DFT results

NbNiSi in Imma, no. 74
functional: HSE06
bulk modulus K: 233 GPa

Ga2Sb in P63/mmc, no. 194, uniaxially strained by +1.2% along [0001]
functional: HSE06
remark: doubtful
energy relative to the unstrained structure: 1.095 meV per atom

Mg2Zn2STe3 in Cm, no. 8
functional: r²SCAN+D3(BJ)-ATM
remark: doubtful: it includes the strain energy of another functional's geometry
formation enthalpy: -0.9 eV/atom

Sr3CaTa2O9 in P-3m1
functional: OFR2
harmonic mean of the directional hole effective masses: 1.381 m0

ScRhCu2 in I4/mmm, no. 139
functional: r²SCAN
length of lattice vector a: 3.675 Å
c lattice constant: 8.249 Å
mass density: 8.197 g/cm^3
nearest-neighbor distance averaged over all atoms: 2.599 Å

BaAgSnSb in Cmcm, no. 63
functional: MACE-MPA-0 (machine-learned potential)
remark: without LO-TO splitting
ω_max(Γ): 150 1/cm

Mg4Se3O5 in R3, no. 146
functional: HSE06+BSE
E_b (lowest direct exciton): 0.639 eV
energy of the first bright exciton: 2.339 eV

Nb3CrC4 in Pm-3m, no. 221, (001) biaxial strain, ε = +1%
functional: HSE06
mean density of states in a window of roughly ±0.2 eV centred on E_F: 0.256 states/eV per atom
spin polarisation in the vicinity of the Fermi level: -17.74 %
largest atomic spin magnetic moment: 2.534 Bohr magnetons
energy relative to the unstrained structure: 4.499 meV per atom
⟨σ_∥⟩ (tension positive): 6.614 GPa

CdY2Ag in P4/mmm, no. 123, (001) biaxial strain, ε = -2.4%
functional: optB86b-vdW
mean density of states in a window of roughly ±0.2 eV centred on E_F: 0.968 states/eV per atom
avg. Fermi velocity v_F: 3.003 10⁵ m/s
energy relative to the unstrained structure: 4.347 meV per atom
⟨σ_∥⟩ (tension positive): -0.929 GPa

W3Te in Pm-3n, no. 223
functional: r²SCAN
mean density of states in a window of roughly ±0.2 eV centred on E_F: 0.598 states/eV per atom

Cd2Mg5Te7 in R3m, no. 160
functional: HSE06
calculated smallest direct gap: 2.436 eV

SrMgAlNbO6 in F-43m, no. 216
functional: AM05
remark: doubtful: the cell and its end members may not have kept one structure
Sr2AlNbO6–Mg2AlNbO6 mixing energy (Fm-3m endmembers as reference): 8.156 meV per atom